Within transition-state theory on HSE06-D3(BJ)//r2SCAN+rVV10, the reaction [C8H11O2Si]* + Mo(CO)6 → [C8H11O2Si]Mo(CO)5* + CO at a full inhibitor layer of trimethoxy(phenyl)silane (bound by SiPh(OMe)3 + H* → SiC8H11O2* + CH4O; 2.1 per nm²), less one molecule per cell, on amorphous SiO2 with 4.1 OH per nm² (1.45 nm² cell, gas at 10 Pa) (remark: not checked against measurements; one patch of a glass that a learned potential made; the reference layer relaxed to a lower form; the slab has a lower form; with estimated vibrations) is found to have a log10 of the rate constant of the reaction from the adsorbed state in s⁻¹ (250 °C) of -5.2. Within r2SCAN+rVV10, CF2/MgO(100), clean surface (molecular adsorbate, areal density 0.71 nm⁻²) (remark: at best metastable, as a reacted form is lower in r2SCAN+rVV10) is found to have a net Bader charge on the adsorbate of -0.35 e and a vacuum level shift on adsorption of 0.55 eV. Within RPBE//r2SCAN+rVV10, the reaction Hf-N-H* + TaCl5 → Hf-N-TaCl4* + HCl (next cycle's ligand exchange; following N-H* + HfCl4 → N-HfCl3* + HCl and then N-HfCl3* + NH3 → N-HfCl2(NH2)* + HCl and then N-HfCl2(NH2)* + NH3 → N-HfCl(NH2)2* + HCl and then N-HfCl(NH2)2* + NH3 → N-Hf(NH2)3* + HCl; the grafted Hf is bonded to one N and two NH2 of the surface) on β-Si3N4(0001) bearing 6.0 NH2 groups and 6.0 NH groups per nm² (A = 1.50 nm² per surface cell) (remark: r2SCAN+rVV10 missed its lab check on barriers; a higher saddle may lie on the way) is found to have a transition-state energy (relative to the separated reactants) of -0.67 eV and a reverse barrier (from the adsorbed products) of 0.61 eV. Within LAK on r2SCAN geometries, an O atom (bonded to 3 In at 2.10 to 2.14 Å) in amorphous phase of InGaZnO4 (3 K/ps quench) (defect-free, melt-quenched sample 4) (remark: such values missed their lab check; a learned potential made the glass) is found to have a quadrupole coupling C_Q of ¹⁷O of 3.90 MHz. the Σ11 (110) twist grain boundary in bcc Ta was studied in r²SCAN (remark: this method missed its lab check), where its grain boundary energy equals 0.707 J/m² and its excess volume per area equals 0.09 Å. A Ga atom (in C2H6Ga; bonded to 2 C, and to Ge of the surface) of reacted GaMe3 (split into C2H6Ga (on Ge) and CH3 (on Si)) on Si0.5Ge0.5(100)-(2×1), with one H on each dimer atom (coverage 0.82 per nm²) was studied in r2SCAN ΔSCF on r2SCAN+rVV10 geometries (remark: its lab check passed, but had no case like this; one random arrangement of the alloy; its calibration, in a metal, may not carry over; other products may be lower), where its core-level Ga 2p3/2 binding energy (from the vacuum level of the adsorbate-free surface, calibrated to one measured line) equals 1122.03 eV. Within LAK on r2SCAN geometries, a Ga atom (bonded to 4 O; 3.91 Å from the defect) at interstitial H (charge -1; as H on metal; nearest metals Zn at 1.6 Å, In at 2.0 Å, Zn at 2.8 Å, Zn at 3.5 Å and Zn at 3.6 Å) in a-InGaZnO (In:Ga:Zn = 2:1:2) (remark: such values missed their lab check; a learned potential made the glass; usually not the lowest form at this charge) is found to have a quadrupole coupling C_Q of ⁷¹Ga of 23.0 MHz. lanthanum-doped wurtzite GaN (8.33% of cation sites) ((0001) epitaxial film, +1% biaxial strain, alloy modeled by one Ga44La4N48 SQS) was studied in r2SCAN+rVV10, where its volume per cation site equals 24.31 Å³, its c/a ratio equals 1.590, its mean internal parameter u equals 0.3815 and its mean in-plane stress (positive if tensile) equals 3.6 GPa.